elementary step AlH(CH₃)₂* → Al(CH₃)₂* + H* on RhAl(110) (Al/Rh termination, CH₂CHCH₂ precoverage 3.0 nm⁻²), in-plane cell area 1.01 nm² by r²SCAN+rVV10//rev-vdW-DF2 (remark: the same calculation in rev-vdW-DF2 missed its lab check on clean surfaces' barriers) -> activation barrier from the adsorbed reactant 0.16 eV, reverse activation barrier from the separately adsorbed products 0.34 eV, energy of the transition state relative to the gas-phase reactant -2.60 eV